When RuO4 adsorbed on bare Cu2O(111) (coverage 0.81 per nm², intact) is calculated with r2SCAN+rVV10 (remark: partly dissociated, with a bond stretched by over 18%; a bond of the surface opens), the substrate deformation energy E_def,sub is 4.09 eV, the molecular deformation energy on adsorption is 4.66 eV, the interaction energy between the distorted adsorbate and distorted surface is -11.30 eV, the ΔE_c,nl on adsorption (nonlocal dispersion term) is -0.51 eV, the zero-point energy change upon adsorption (ΔZPE) is 0.00 eV and the highest harmonic vibrational frequency of the adsorbate is 699 1/cm.